Crystal	Symmetry	Case	Method	Remark	Result
Ga2AsSb	R3m	Si substituting for Ga (next to 3 As and 1 Sb), 25% Si	PBE	doubtful	near-Fermi-level density of states (DOS, window half-width ≈ 0.4 eV) 0.163 states/eV per atom
IrSn<sub>2</sub>	Fm-3m, cubic	Pt on the Ir site, 12.5% Pt-doped	PBE	doubtful	near-Fermi-level density of states (DOS, window half-width ≈ 0.4 eV) 0.425 states/eV per atom
SnGe	P3m1, trigonal	-	PBEsol	-	near-Fermi-level density of states (DOS, window half-width ≈ 0.4 eV) 0.144 states/eV per atom
Ba2CuO2Te	P4/mmm	neutral O vacancy, 24-atom cell	PBE+D3(BJ)	doubtful	near-Fermi-level density of states (DOS, window half-width ≈ 0.4 eV) 0.276 states/eV per atom
BaFe<sub>2</sub>PbO<sub>6</sub>	P4/mmm, tetragonal	-	PBE	-	near-Fermi-level density of states (DOS, window half-width ≈ 0.4 eV) 0.287 states/eV per atom; spin polarisation in the vicinity of the Fermi level -8.17 %; highest spin moment of any atom 2.874 Bohr magnetons
Sn<sub>2</sub>SiGe<sub>3</sub>	P3m1, trigonal	-	WC	-	near-Fermi-level density of states (DOS, window half-width ≈ 0.4 eV) 0.092 states/eV per atom
HfTiN<sub>2</sub>	P4/nmm, tetragonal	-	PBEsol	-	near-Fermi-level density of states (DOS, window half-width ≈ 0.4 eV) 0.374 states/eV per atom
Ag<sub>3</sub>Cu<sub>3</sub>In<sub>2</sub>	Pmm2, orthorhombic	-	PBEsol	-	near-Fermi-level density of states (DOS, window half-width ≈ 0.4 eV) 0.270 states/eV per atom
Li4Pt3Pd3B2	P21	neutral B vacancy (site 1 of 2), 24-atom cell	LDA	-	near-Fermi-level density of states (DOS, window half-width ≈ 0.4 eV) 0.310 states/eV per atom
LaB<sub>6</sub>	Pm-3m, cubic	N on the B site, 1-in-24 replacement	WC	-	near-Fermi-level density of states (DOS, window half-width ≈ 0.4 eV) 0.164 states/eV per atom
Pd	-	-	r2SCAN	doubtful	near-Fermi-level density of states (DOS, window half-width ≈ 0.4 eV) 1.542 states/eV per atom
TaNbCo<sub>3</sub>Cu<sub>3</sub>	P-6m2, hexagonal	-	TPSS	-	near-Fermi-level density of states (DOS, window half-width ≈ 0.4 eV) 0.761 states/eV per atom
rock-salt InSe	-	Cd on the In site, 1-in-16 replacement	PBEsol	-	near-Fermi-level density of states (DOS, window half-width ≈ 0.4 eV) 0.418 states/eV per atom
CoBi	P6<sub>3</sub>/mmc, hexagonal	-	r2SCAN	-	near-Fermi-level density of states (DOS, window half-width ≈ 0.4 eV) 0.856 states/eV per atom
C54 TiSi2	Fddd	-	RPBE	-	near-Fermi-level density of states (DOS, window half-width ≈ 0.4 eV) 0.364 states/eV per atom
Na<sub>2</sub>CuTiS<sub>4</sub>	P-6m2, hexagonal	Nb on the Ti site, 1-in-4 replacement	AM05	doubtful	near-Fermi-level density of states (DOS, window half-width ≈ 0.4 eV) 0.519 states/eV per atom